DFT results

Compound & Space group & Functional & Remark & LO phonon at Γ [cm⁻¹] \\
\hline
ilmenite nickel titanate & R-3 & PBEsol+U, on the crystal relaxed again in that, with a U of 6.2 eV on Ni & the highest of several in any direction & 760 \\
delafossite CuGaO2 & R-3m & r²SCAN+D4 & the highest of several in any direction & 764 \\
RbCoF3 & Pm-3m & PBE+D3 & the highest of several & 431 \\
double perovskite barium magnesium tungstate & Fm-3m & r²SCAN+D4 & the highest of several & 708 \\
CrBr3 & R-3 & PBE+D3 & D3 may have made this false; the highest of several in any direction & 302 \\
wittichenite BiCu3S3 & - & B3LYP & the highest of several in any direction & 328 \\
YAG (YAG) & Ia-3d & PBEsol & the highest of several & 836 \\
rock-salt niobium carbide & - & optB88-vdW & the same as its TO mode, since it is a metal in this method & 513 \\
LiYF4 & I41/a & RPBE & the highest of several in any direction & 526 \\
tungsten oxytetrachloride & I4 & revPBE+D3 & D3 may have made this false; the highest of several in any direction & 892 \\
sulvanite Cu3VS4 & P-43m & PBE0 & the highest of several & 477 \\
rutile magnesium fluoride & P42/mnm & PBE & the highest of several in any direction & 589 \\